compound & space group & method & remark & result \\
\hline
orthorhombic ordered ZnTe$_{0.8}$S$_{0.2}$ & Imm2, #44 & r²SCAN+SOC & - & n$_i$(900 K) 4.2e+15 cm⁻³ \\
NbSeCl3 & P2/c & HSE06+SOC & - & n$_i$(900 K) 5.3e+15 cm⁻³ \\
SnB2S4 & Cccm & r²SCAN+SOC & - & n$_i$(900 K) 2.7e+15 cm⁻³ \\
monoclinic ordered Hf$_{0.5}$Ti$_{0.5}$S$_3$ & Pm, #6 & HSE06+SOC & - & n$_i$(900 K) 2.1e+16 cm⁻³ \\
tetragonal SrAlGeF & P4/nmm, #129 & r²SCAN+SOC & The undoped crystal's own electrons and holes change the coefficient by 10 μV/K or more up to 10²⁰ per cm³ at 300 K, up to 10²⁰ at 600 K and up to 10²¹ at 900 K, and the second set's often at heavier doping and lower temperature too. Those values hang on the overlap, and on giving electrons and holes the same relaxation time. r2SCAN can close a real gap. HSE06 gives these bands no gap & n$_i$(300 K) 6.5e+19 cm⁻³; n$_i$(600 K) 1.1e+20 cm⁻³; n$_i$(900 K) 1.6e+20 cm⁻³ \\
YP5 & P21/m & HSE06+SOC & - & n$_i$(600 K) 4.7e+16 cm⁻³; n$_i$(900 K) 9.2e+17 cm⁻³ \\
monoclinic Cu$_2$HfS$_3$ & P2$_1$/m, #11 & r²SCAN+SOC & The undoped crystal's own electrons and holes change the coefficient by 10 μV/K or more up to 10¹⁸ per cm³ at 600 K and up to 10¹⁹ at 900 K, and the second set's often at heavier doping and lower temperature too. Those values hang on the gap, and on giving electrons and holes the same relaxation time. r2SCAN usually makes a gap too narrow. HSE06 gives these bands a gap of 1.40 eV & n$_i$(600 K) 1.7e+17 cm⁻³; n$_i$(900 K) 3.3e+18 cm⁻³ \\
monoclinic BaPd$_2$Se$_4$ & P2$_1$/m, #11 & HSE06+SOC & - & n$_i$(600 K) 2e+15 cm⁻³; n$_i$(900 K) 1.4e+17 cm⁻³ \\
orthorhombic BaAg$_2$TiS$_4$ & I222, #23 & HSE06+SOC & - & n$_i$(900 K) 3.7e+16 cm⁻³ \\
orthorhombic CuMg$_{14}$AlO$_{16}$ & Pmmm, #47 & r²SCAN+SOC & The undoped crystal's own electrons and holes change the coefficient by 10 μV/K or more up to 10¹⁸ per cm³ at 900 K, and the second set's often at heavier doping and lower temperature too. Those values hang on the gap, and on giving electrons and holes the same relaxation time. r2SCAN usually makes a gap too narrow. HSE06 gives these bands a gap of 2.64 eV & n$_i$(900 K) 7.1e+16 cm⁻³ \\
W2MoSe4S2 & P3m1 & HSE06+SOC & - & n$_i$(600 K) 1.3e+16 cm⁻³; n$_i$(900 K) 3.4e+17 cm⁻³ \\
tetragonal MgZnSn$_2$As$_4$ & I$\bar{4}$, #82 & HSE06+SOC & - & n$_i$(600 K) 1e+15 cm⁻³; n$_i$(900 K) 4.6e+16 cm⁻³ \\